First-principles data

r²SCAN gives a Si_In center in ZnInGaO4 [#160] (ordered cell, defect charge +1) an on-site force constant of Si (softest direction) of 16.5 eV/Å², an on-site force constant of Si (intermediate direction) of 20.1 eV/Å² and an on-site force constant of Si (stiffest direction) of 20.1 eV/Å². r²SCAN-D4/SMD//B3LYP-D4 with no outer waters gives [Bi(H2O)8]3+ + F- = [BiF(H2O)7]2+ + H2O (aqueous) (remark: the same calculation in ωB97M-V/SMD missed its lab check; the method's mean absolute error on like measurements is 8.8 log units) a log10 of the binding constant at 25 °C of 22.0. B2GP-PLYP-D3(BJ)//ωB97X-D3(BJ) predicts that the dissociative (e,2e) reaction of gas-phase H2SO4 leading to neutral HOSO3 and the H⁺ ion (parent molecule: sulfuric acid) (remark: not checked against measurements) has a thermochemical threshold energy at 0 K of 18.17 eV. r²SCAN-D4//ωB97X-D3(BJ) predicts that the gas-phase dissociative ionization e⁻ + CH2NMe2 → MeN=CH2⁺ + CH3 + 2 e⁻ (parent molecule: dimethylaminomethyl radical) (remark: not checked against measurements) has a thermochemical threshold energy at 0 K of 9.58 eV. r²SCAN predicts that V_O near the SiO2/4H-SiC interface, polar (0001) and (000-1) faces (5.0 Å from interface 1 on the amorphous SiO2 side, Si-face (0001) 4H-SiC/SiO2 interface, bonded to 2 Si atoms) (remark: one site in one model; the same calculation in HSE06 missed its lab check) has an effective correlation energy U (charge +1) of -0.97 eV. RPBE on r²SCAN+rVV10 geometries predicts that one Pt atom on free-standing graphene with a single C vacancy, at 6% biaxial tension (remark: not checked against measurements; leaving the opening costs more) has a barrier to pass through the sheet from where it lands of 1.13 eV. r²SCAN+rVV10 gives one H2O molecule in amorphous SiOₓ with x = 1.5 (modelled as Si44O66) (at one cell's lowest site, centred 2.79 Å from the nearest atom of the undisturbed glass, closest contact H to O 2.07 Å, at rest) (remark: the glass is a bond-switching model) a Bader charge of the molecule of -0.01 e, a longest bond length in the molecule of 0.972 Å, a largest displacement of an atom of the glass of 0.11 Å and a strain energy of the glass of 0.04 eV. RPBE//rev-vdW-DF2 gives C2 adsorbed on Rh(111) precovered with 7.9 O per nm² (1.01 nm² cell) (remark: the same calculation in rev-vdW-DF2 missed its lab check on clean surfaces; the layer rearranges into a higher form than its reference, and a lower one may exist; the search may have missed a lower arrangement of the layer) a formation energy (against CH4(g) and H2(g)) of 6.07 eV and a change in adsorption energy from the clean surface (positive if weaker) of 1.90 eV. r²SCAN predicts that a Si dangling bond (backed by two N and one O) with P in place of the Si near the interface of SiO2 on Si3N4 (distance from interface 2 into the amorphous Si3N4: 0.7 Å) (remark: one site in one model; one charge is only metastable; the glass itself may hold the carrier; the same calculation in HSE06 missed its lab check) has a transition level above valence band of amorphous Si3N4 (+1/0) of -0.15 eV. transition-state theory on rev-vdW-DF2//r²SCAN+rVV10 predicts that the reaction AlCl3 → AlCl2* + Cl* at a full inhibitor layer of (dimethylamino)trimethylsilane (bound by SiMe3(NMe2) → SiC5H14N* + ½ H2; 1.9 per nm²), less one molecule per cell, on bare Ru(0001) surface (1.57 nm² periodic slab, gas held at 10 Pa) (remark: not checked against measurements; an unconfirmed saddle; with estimated vibrations) has a log10 of the rate constant of the reaction from the adsorbed state in s⁻¹ (250 °C) of 12.1. rev-vdW-DF2 predicts that Zr substitution at W paired with a neighbouring H adatom, free-standing 2D 2H-WSe2 (remark: the same atoms are lower as another defect; not checked against measurements) has a binding energy (positive if they attract) (between neutral defects) of 1.54 eV. HSE06 ΔSCF on r²SCAN geometries predicts that a Zn atom (neighbours O at 1.86, 1.91, 1.98 and 2.11 Å; nearest metal Zn at 2.72 Å) in amorphous multicomponent oxide with In, Ga and Zn cations in a mole ratio of 2:1:1 (quenched sample no. 3, free of defects) (remark: not checked against measurements; a learned potential made the glass) has a core-level Zn 2p binding-energy shift (relative to its element's mean in the defect-free film) of 0.02 eV. PBEsol on rescaled r²SCAN geometries predicts that an unsupported (111) film with a thickness of 0.23 nm, made of TiAl [#123] (1 monolayer, T = 300 K, current in the [11-2] direction, Miller indices based on the 4-atom cell) (remark: not checked against measurements) has a ballistic conductance per width of 2.57 G₀/nm, a ballistic conductance per cross-sectional area of 0.865 ×10¹⁵ S/m², a ratio to the bulk's ballistic conductance per area of 1.03, a ratio to the bulk's conductivity (at the same constant relaxation time) of 1.12 and a share of the ballistic conductance in the majority spin channel of 61 %. r²SCAN+rVV10 with HSE06 band edges gives O on Te's site in α-As2Te3 [C2/m] (on the 4i site with 3 As neighbours at a mean 2.82 Å, in the growth that favours it most, with chemical potentials relative to the elements of -2.17 eV for O and -0.01 eV for Te) (remark: a lower state may be missing; not checked against measurements) a formation energy with Fermi level at valence band top (charge +2) of 1.67 eV, a formation energy with Fermi level at valence band top (charge +1) of 1.77 eV, a formation energy with Fermi level at valence band top (charge 0) of 1.07 eV, a formation energy with Fermi level at valence band top (charge -2) of 2.33 eV and a formation energy with Fermi level in mid gap of 1.07 eV. PBEsol ΔSCF on r²SCAN+rVV10 geometries predicts that a C atom (bonded to H and 2 C; one of 4 alike) of intact adsorbed benzotriazole on bare NiSi(010), in the setting Pnma, whose b is the shortest axis (coverage 0.89 per nm²) (remark: not checked against measurements; the thin slab distorts; the surface is metastable, as it has a lower form) has a core-level C 1s binding-energy shift (relative to C bonded to H and 2 C in gaseous benzotriazole, 1.38 and 1.41 Å from its heavy neighbours, after adding the adsorbate-free surface's work function) of -1.29 eV. r²SCAN+rVV10 gives a top Mg atom (originally bonded to 5 O) carrying 1 hfac (the surface has 1 H on its O atoms) on clean (100) surface of MgO (1.41 nm² supercell) a Bader charge of the Mg atom of 1.75 e, a total Bader charge of the ligands of -1.05 e, an outward displacement of the Mg atom of 0.11 Å, a length of the Mg atom's shortest bond to the surface of 2.02 Å and a number of the Mg atom's remaining bonds to the surface of 5. r²SCAN+rVV10//rev-vdW-DF2 predicts that the reaction BN* → B* + N* on Co/Si-terminated CoSi(100) (remark: not checked against measurements; the energy of spin polarization is rev-vdW-DF2's; the slab's lower magnetic state isn't used) has a reaction energy (each species adsorbed separately) of 1.27 eV. ωB97M-V//ωB97X-D3(BJ) gives the gas-phase dissociation GaMeI → GaI + CH3 (remark: not checked against measurements) a bond dissociation energy at 0 K of 0.91 eV. rev-vdW-DF2 gives atomic Cl adsorbed on Al-terminated RuAl(100) (remark: this method missed its lab check) an adsorption energy (negative if bound) of -4.21 eV and a formation energy (against HCl(g) and H2(g)) of -1.93 eV. r²SCAN+rVV10 gives an antiparallel bilayer of ZrSe2 sliding from AbC AcB to AbC BaC stacking (at +4% biaxial strain, sites lettered from the bottom, anions in capitals) (remark: not checked against measurements) an energy of a shear domain wall (Frenkel-Kontorova model) of 0.617 eV/nm, an energy of a tensile domain wall (Frenkel-Kontorova model) of 0.929 eV/nm and a width of a tensile domain wall (Frenkel-Kontorova model) of 6.59 nm. DD-PBE0 gives an O vacancy in amorphous In-Ga oxide (In:Ga = 1:5) (180-atom sample no. 5, Fermi level at the conduction band minimum, against ½O2) (remark: a learned potential made the glass; not checked against measurements; corrected for the glass's own relaxation) a formation energy at the most stable site (charge +2) of 4.03 eV and a formation energy at the most stable site (charge 0) of 2.58 eV. r²SCAN+rVV10 gives Ti(OiPr)4 adsorbed on bare rutile SnO2(110) (molecular adsorption, coverage 0.58 nm⁻²) a shortest bond from adsorbate Ti to surface O of 2.66 Å, a shortest bond from adsorbate O to surface Sn of 2.16 Å, a largest change in Ti-O bond length on adsorption of 0.134 Å, a largest change in C-O bond length on adsorption of 0.061 Å and a largest change in C-C bond length on adsorption of -0.011 Å. optB88-vdW//rev-vdW-DF2 predicts that CCCHCHCHCC adsorbed on the Mo(110) surface (remark: the same calculation in rev-vdW-DF2 missed its lab check) has a formation energy (against CH4(g) and H2(g)) of 6.00 eV. r²SCAN predicts that 4H-SiC (P63mc) with Al on 1.56% of the Si sites (7.6×10²⁰ cm⁻³) (periodic array of neutral dopants, site beside 4 C (hexagonal), at the undoped r2SCAN lattice, site symmetry 3m, no spin-orbit coupling) (remark: not checked against measurements; another form is close in energy, and other methods may prefer it) has a Fermi level below the valence band edge of 0.119 eV and a Fermi level below the conduction band edge of 2.700 eV.